First-principles data

According to r²SCAN+rVV10, orthorhombic perovskite CsCaI3 has a magnetic moment per atom of 0.00 μB/atom.
According to r²SCAN+rVV10, Pb2TeCl2 (Pnma) has a magnetic moment per atom of 0.00 μB/atom.
According to r2SCAN meta-GGA, BaMg5Ga2 (Immm) has a magnetic moment per atom of 0.00 μB/atom.
At the HSE06 hybrid DFT level, pyrite-type SnO2 (Pa-3) shows a magnetic moment per atom of 0.00 μB/atom.
At the DFT (PBEsol) level, Ti4Nb3Mo2 (P-1) shows a magnetic moment per atom of 0.00 μB/atom.
According to r2SCAN meta-GGA, Zr4AsTe5 (C2/m) has a magnetic moment per atom of 0.00 μB/atom.
According to r2SCAN meta-GGA, Zr7RuPd16Ga8 (Fm-3m) has a magnetic moment per atom of 0.05 μB/atom.
At the HSEsol level, BaCa7Sn4Se16 (C2/m) shows a magnetic moment per atom of 0.00 μB/atom.
At the r2SCAN meta-GGA level, MnFe4Al3 (P4/mmm) (remark: the magnetic order is undecided) shows a magnetic moment per atom of 0.48 μB/atom.
At the r2SCAN meta-GGA level, half-Heusler MnNiAs shows a magnetic moment per atom of 1.34 μB/atom.
At the r2SCAN meta-GGA level, SrPd6Al4 (P-6m2) shows a magnetic moment per atom of 0.00 μB/atom.
According to r2SCAN meta-GGA, MoAl2 (Cmcm) has a magnetic moment per atom of 0.00 μB/atom.
At the r²SCAN+U level, Ni2Mn3O8 (P63mc) (remark: the magnetic order is undecided) shows a magnetic moment per atom of 0.00 μB/atom.
At the HSEsol level, Hg16Be16OTe31 (C2) shows a magnetic moment per atom of 0.00 μB/atom.
At the r²SCAN+rVV10 level, Ti5Bi (Cmmm) shows a magnetic moment per atom of 0.00 μB/atom.
At the r2SCAN meta-GGA level, SrIr2Si2 (I4/mmm) shows a magnetic moment per atom of 0.00 μB/atom.